{"compound": "Sc5Hf3Ni8", "space_group": "Pm-3m, cubic", "method": "DFT-PBEsol", "mass per unit volume [g/cc]": 8.31, "ΔE vs. competing phases [meV per atom]": 33, "DOS at the Fermi level [per eV per atom]": 0.77}